[r²SCAN+rVV10] bare tungsten(110), reaction Hf(NMe2)4 → C8H23HfN4* + H* (by C-H scission; Hf(NMe2)4 = tetrakis(dimethylamido)hafnium) at a full inhibitor layer of benzoic acid (bound by PhCOOH → C7H5O2* + ½ H2; 2.0 per nm²), 1.48 nm² surface unit cell (remark: not checked against measurements): transition-state energy (relative to the separated reactants) = -0.02 eV, activation barrier (from the adsorbed state) = 0.89 eV, shift of the transition-state energy by the inhibitor (inhibited less uninhibited surface, each at its best site) = 3.60 eV, reaction energy (from the separated reactants to the adsorbed products) = -0.95 eV
[optB88-vdW//r²SCAN+rVV10] bare copper(111), (ethylcyclopentadienyl)(pyrrolyl)ruthenium adsorbed on a full inhibitor layer of butanethiol (bound by BuSH → C4H9S* + ½ H2; 6.1 per nm²), less one molecule per cell,, 1.48 nm² surface unit cell (remark: not checked against measurements): molecular adsorption energy (negative if bound) = -0.86 eV
[r²SCAN+rVV10] bare ruthenium(0001), reaction [C4H10O3Si]H* + RuO4 → [C4H10O3Si]ORuO2(OH)* at a full inhibitor layer of butyltrihydroxysilane (bound by Si(nBu)(OH)3 → SiC4H11O3* + ½ H2; 5.1 per nm²), 1.57 nm² surface unit cell (remark: not checked against measurements): transition-state energy (relative to the separated reactants) = 0.53 eV, reaction energy (from the separated reactants to the adsorbed products) = -1.74 eV
[rev-vdW-DF2//r²SCAN+rVV10] TiN (100), bare, reaction Ru(tmm)(CO)3 → Ru(tmm)(CO)2* + CO* (Ru(tmm)(CO)3 = tricarbonyl(trimethylenemethane)ruthenium) at a full inhibitor layer of pinacolborane (bound by HBpin → HBpin*; 2.2 per nm²), 1.78 nm² surface unit cell (remark: not checked against measurements): reaction energy (from the separated reactants to the adsorbed products) = 0.68 eV
[r²SCAN+rVV10] amorphous HfO₂ with 6.7 OH/nm², reaction O-H* + HfCl4 → O-HfCl3* + HCl at a full inhibitor layer of octylphosphonic acid (bound by OctPO3H2 + OH* → PC8H17O3* + H* + H2O; 5.0 per nm²), 1.19 nm² surface unit cell (remark: not checked against measurements; a surface atom is drawn up, over an unknown barrier; from a constrained structure, not a true saddle; one patch of a glass that a learned potential made; the reference layer relaxed to a lower form): transition-state energy (relative to the separated reactants) = 4.94 eV, activation barrier (from the adsorbed state) = 5.30 eV, shift of the transition-state energy by the inhibitor (inhibited less uninhibited surface, each at its best site) = 6.58 eV
[transition-state theory on rev-vdW-DF2//r²SCAN+rVV10] amorphous SiO₂ with 4.1 OH/nm², reaction O-H* + HfCp(NMe2)3 → O-Hf(C5H5)(NMe2)2* + HNMe2 (HfCp(NMe2)3 = (cyclopentadienyl)tris(dimethylamido)hafnium) at a full inhibitor layer of CF3COOH (bound by CF3COOH + OH* → C2O2F3* + H2O; 3.4 per nm²), A = 1.45 nm², P = 10 Pa (remark: not checked against measurements; from a constrained structure, not a true saddle; one patch of a glass that a learned potential made; the slab has a lower form; with estimated vibrations): log10 of the net rate per site in s⁻¹, ignoring competing reactions (250 °C) = -13.7
[HSE06-D3(BJ)//r²SCAN+rVV10] (0001) surface of wurtzite CoO bearing 5.7 bridging OH groups per square nanometre, representing cobalt native oxide, reaction Ru(acac)2(CO)2 → Ru(acac)(CO)2* + acac* (Ru(acac)2(CO)2 = bis(acetylacetonato)dicarbonylruthenium), 1.40 nm² surface unit cell (remark: r2SCAN+rVV10 missed its lab check on barriers; a lower path may exist; a lower, reacted state exists): activation barrier (from the adsorbed state) = 1.13 eV
[transition-state theory on r²SCAN+rVV10] bare molybdenum(110), reaction MoO2Cl2 → MoOCl2* + O* at a full inhibitor layer of 1,3-diisopropylimidazol-2-ylidene (bound by IiPr → C9H15N2* + ½ H2; 2.0 per nm²), A = 1.54 nm², P = 10 Pa (remark: not checked against measurements; from a constrained structure, not a true saddle; other bonds change too; the adsorbed precursor is ionized, so this holds only at about one per cell; the inhibitors move aside, over an unknown barrier; the product can fall back, so it assumes a further step that takes 1 s; the reference layer relaxed to a lower form; the top may be a constrained point on the way into the layer; with estimated vibrations): log10 of the net rate per site in s⁻¹, ignoring competing reactions (250 °C) = 4.2, log10 of the net rate per site in s⁻¹, ignoring competing reactions (400 °C) = 4.2
[transition-state theory on HSE06-D3(BJ)//r²SCAN+rVV10] β-Si3N4(0001) with 6.0 OH and 6.0 NH per nm², carrying the product of O-H* + MoCp2H2 → O-MoH(C5H5)2* + H2, H2 adsorbed, A = 1.50 nm², P = 10 Pa (remark: not checked against measurements; the slab has a lower form): log10 of the equilibrium fractional coverage by the intact molecule, ignoring reactions (250 °C) = -7.3
[optB88-vdW//r²SCAN+rVV10] OH-terminated a-WO₃ (4.1 OH/nm²) as a model for tungsten native oxide, reaction O-H* + Ru(tmm)(CO)3 → O-Ru(CO)3(tmm·H)* (Ru(tmm)(CO)3 = tricarbonyl(trimethylenemethane)ruthenium) at a full inhibitor layer of 3-hexyne (bound by hexyne + H* → C6H11*; 2.7 per nm²), less one molecule per cell,, 1.46 nm² surface unit cell (remark: not checked against measurements; one patch of a glass that a learned potential made): transition-state energy (relative to the separated reactants) = 0.45 eV, activation barrier (from the adsorbed state) = 1.35 eV, shift of the transition-state energy by the inhibitor (inhibited less uninhibited surface, each at its best site) = 0.33 eV, reaction energy (from the separated reactants to the adsorbed products) = -0.34 eV